DFT results

compound & symmetry & case & theory & net spin moment of the cell [μB] & largest spin moment on one atom [μB] \\
\hline
K$_2$P$_2$O$_5$F$_2$ & C2/c, monoclinic & substitutional silicon on the phosphorus site, 1 in 8 & GAM & 1 & 0.445 \\